When trigonal Li₂Mg₃Al₂Te₂Se₅ (space group P3̄m1) is calculated with r2SCAN, the volume is 23.6 Å3/atom. When the (101̄) surface of monoclinic CuP₂O₆ (space group C2/c) is calculated with r²SCAN+U+rVV10, the surface formation energy is 0.67 J m-2.